DFT results

With r2SCAN ΔSCF on r2SCAN+rVV10 geometries, we obtain for a surface O atom (bonded to H and 2 Al; donating an H bond to O; 2.5 Å below the adsorbate-free surface's top heavy atom) beside reacted PCl3 (split into Cl2P (on O) and HCl (with H from the slab, with no bond to the surface)) on non-crystalline Al$_{2}$O$_{3}$ carrying 7.2 OH per nm² of surface (coverage = 0.90/nm2) (remark: its lab check passed, but had no case like this; one small patch, and a learned potential made the glass; the surface is metastable, as it has a lower form; other products may be lower) a core-level O 1s binding energy (from the vacuum level of the adsorbate-free surface, calibrated to one measured line) of 537.85 eV, a core-level O 1s binding-energy shift (relative to the substrate's own line) of 1.82 eV, an initial-state part of the O 1s shift (relative to the substrate's own line) of 1.28 eV and a final-state (screening) part of the O 1s shift (relative to the substrate's own line) of 0.54 eV. With RPBE ΔSCF on r2SCAN+rVV10 geometries, we obtain for an O atom (bonded to C, and to 2 Mo of the surface; O-C 1.30 Å, O-surface Mo 2.17 to 2.21 Å) of intact adsorbed W(CO)6 on Mo(110)-(2×1) with 0.5 ML of O in threefold hollow sites (coverage = 0.89/nm2) (remark: its lab check passed, but had no case like this; at best metastable, as a reacted form is lower) a core-level O 1s binding energy (from the Fermi level, calibrated to one measured line) of 531.61 eV. With HSE06 ΔSCF on r2SCAN+rVV10 geometries, we obtain for a surface O atom (bonded to H and Ga, and to Ru of the adsorbate; donating an H bond to O; 0.4 Å below the adsorbate-free surface's top heavy atom) beside intact adsorbed RuO4 on non-crystalline InGaZnO$_{4}$ carrying 6.9 OH per nm² of surface (coverage = 0.86/nm2) (remark: its lab check passed, but had no case like this; one small patch, and a learned potential made the glass; the surface is metastable, as it has a lower form; less sure, as electrons probably drifted into a level that the hole pulls down) a core-level O 1s binding energy (from the vacuum level of the adsorbate-free surface, calibrated to one measured line) of 536.26 eV and a core-level O 1s binding-energy shift (relative to the substrate's own line) of 1.72 eV. Calculations on an O atom (bonded to C, and to Ir of the surface) of intact adsorbed CF3COOH on Ir(111), with a quarter layer of O in fcc hollows (2×2) (coverage 0.98 per nm²) with r2SCAN ΔSCF on r2SCAN+rVV10 geometries (remark: its lab check passed, but had no case like this; at best metastable, as a reacted form is lower; a bond of the surface opens) yield a core-level O 1s binding energy (from the Fermi level, calibrated to one measured line) of 530.32 eV. With r2SCAN ΔSCF on r2SCAN+rVV10 geometries, we obtain for an O atom (in C7H12HfNO2; bonded to O and Hf) of the adsorbed product of the step O-Hf(C5H5)(NMe2)2* + H2O2 → O-Hf(C5H5)(NMe2)(OOH)* + HNMe2 (earlier: HfCp(NMe2)3 binds at O-H and loses NMe2 as HNMe2) on (101)-oriented α-cristobalite SiO$_{2}$ with a single-silanol surface concentration of 4.9 × 10¹⁴ cm⁻² (coverage = 0.61/nm2) (remark: its lab check passed, but had no case like this; the product may have lower forms; less sure, as electrons probably drifted into a level that the hole pulls down) a core-level O 1s binding energy (from the vacuum level of the adsorbate-free surface, calibrated to one measured line) of 537.85 eV, a core-level O 1s binding-energy shift (relative to the substrate's own line) of -0.12 eV and a final-state (screening) part of the O 1s shift (relative to the substrate's own line) of -0.78 eV. With r2SCAN ΔSCF on r2SCAN+rVV10 geometries, we obtain for a surface O atom (bonded to 2 Hf, and to Al of the adsorbate; level with the adsorbate-free surface's top heavy atom) beside intact adsorbed AlEt3 on HfO$_{2}$($\bar{1}$11) (monoclinic, clean surface) (coverage = 0.76/nm2) (remark: its lab check passed, but had no case like this) a core-level O 1s binding energy (from the vacuum level of the adsorbate-free surface, calibrated to one measured line) of 535.15 eV, a core-level O 1s binding-energy shift (relative to the substrate's own line) of -0.34 eV, an initial-state part of the O 1s shift (relative to the substrate's own line) of -0.75 eV and a final-state (screening) part of the O 1s shift (relative to the substrate's own line) of 0.41 eV. Calculations on the mean line of the regular O atoms inside the amorphous HfO2 in a stack of all-amorphous HfO$_{2}$-on-InGaZn$_{4}$O$_{7}$ stack with PBEsol ΔSCF on HSE06 geometries (remark: one small model of the interface; includes this model's interface dipole) yield a core-level O 1s binding energy (from the valence band maximum of amorphous InGaZn4O7, calibrated to one measured line) of 528.55 eV. With RPBE ΔSCF on r2SCAN+rVV10 geometries, we obtain for an O atom (in CO; bonded to C, and to 2 W of the surface) of reacted W(CO)6 (split into C5O5W (on W) and CO (on W)) on bare W(110) slab (coverage = 0.88/nm2) (remark: its lab check passed, but had no case like this; other products may be lower) a core-level O 1s binding energy (from the Fermi level, calibrated to one measured line) of 531.87 eV.